DFT results

hexagonal intermetallic Al3Ir (P63/mmc) | PBEsol on rescaled r2SCAN geometries (remark: not checked against measurements) | bulk ballistic conductance per unit area along [2-1-10] at 300 K 0.268 ×10¹⁵ S/m²
cubic PtAl2 (platinum dialuminide) (Fm-3m) | r2SCAN (remark: not checked against measurements) | bulk ballistic conductance per unit area along [1-10] at 300 K 0.890 ×10¹⁵ S/m²